DFT results

Task: estimate the DFT (PBEsol) result for Rb₂H₂Te (C2/c).
Answer: theoretical E_gap 3.05 eV

Q: What does hybrid DFT (HSE06) give for CaPd₂PSi (I4mm)?
A: The theoretical E_gap is 0.00 eV.

Task: estimate the DFT (r2SCAN) result for ZrTaNb (P3m1).
Answer: theoretical E_gap 0.00 eV

Q: What does hybrid DFT (HSE06) give for Li₃Cu (Pmm2)?
A: The theoretical E_gap is 0.00 eV.